Computed values

1. a-In-Zn-O (cation ratio In:Zn = 5:1), O atom (bonded to 4 In at 2.14 to 2.28 Å), sample 4, generated by quenching, no defect introduced: LAK on r²SCAN geometries (remark: such values missed their lab check; a learned potential made the glass; the sign means little, as η is near 1) ¹⁷O C_Q -1.46 MHz
2. amorphous In-Ga-Zn oxide (In:Ga:Zn = 3:2:1), O atom (bonded to 1 In and 3 Zn; 3.93 Å from the defect) at interstitial H (charge -1; as H on metal; nearest metals Zn at 1.8 Å, In at 1.9 Å, Ga at 2.6 Å, Ga at 3.0 Å and In at 3.0 Å): LAK on r²SCAN geometries (remark: such values missed their lab check; a learned potential made the glass; usually not the lowest form at this charge) ¹⁷O C_Q -2.02 MHz
3. gaseous IrHCl2, name: dichlorohydridoiridium: G0W0@ωB97X-D3(BJ)//ωB97X-D3(BJ) (remark: not checked against measurements) ionisation energy of occupied level 7, counted from the highest, degenerate levels grouped 12.0 eV, ionisation energy of occupied level 8, counted from the highest, degenerate levels grouped 12.7 eV, ionisation energy of occupied level 9, counted from the highest, degenerate levels grouped 12.8 eV, ionisation energy of occupied level 10, counted from the highest, degenerate levels grouped 13.1 eV, ionisation energy of occupied level 11, counted from the highest, degenerate levels grouped 14.0 eV, ionisation energy of occupied level 12, counted from the highest, degenerate levels grouped 14.4 eV
4. amorphous SiO_x (x = 1.75) in a supercell of composition Si40O70, reaction Si-O + HCl → Si-Cl + H-O of one molecule with one Si-O bond, for a single 1.65 Å bond selected for its low transition-state energy, attacked Si coordinated by 3 O and 1 Si, leaving O by 2 Si, Si–O–Si angle 135°: r²SCAN+rVV10 (remark: the glass is a bond-switching model; rough, as the saddle's unstable mode wasn't resolved) zero-point correction to E_TS, with the free gas and the empty glass as reference 0.12 eV
5. HCl-modified monoclinic HfO2(-111) (3.1 HCl/nm², starting from the bare surface), recoil ejection of HfCl from the surface, HfCl with 5 Hf-O bonds to the surface given a translational kick straight out along the normal, its Hf starting 2.47 Å under the highest atom, in a 1.31 nm² cell at 0 K: PBEsol on r²SCAN geometries (remark: not checked against measurements) unrelaxed removal energy of neutral HfCl (all atoms fixed) 20.00 eV
6. interstitial F in amorphous In-Ga-Zn-O with an In:Ga:Zn atomic ratio of 1:1:4, at a site where it rests at charge -1 as a fluoride ion, with F bonded to Zn at 2.10 Å, Zn at 2.19 Å, Zn at 2.24 Å, In at 2.49 Å, Fermi level at the conduction band minimum, against ½F2: HSE (remark: a learned potential made the glass; not checked against measurements; one site in one model; may include the glass's own relaxation; includes a lasting rearrangement of the glass) E^f (q = -1) -3.46 eV
7. gas-phase reaction BBr3 + CH3CH2OH → BBr2OCH2CH3 + HBr: PW6B95-D3(BJ)//ωB97X-D3(BJ) (remark: the same calculation in ωB97M-V missed its lab check on activation energies) enthalpy of activation at 298 K (singlet pathway, from separated reactants) 6.2 kJ/mol
8. gas-phase dissociation of the weakly bound complex SnCl4(PH3)⁻ into SnCl3(PH3) and Cl⁻: ωB97M-V//ωB97X-D3(BJ) (remark: not checked against measurements) fragmentation energy at 0 K 2.41 eV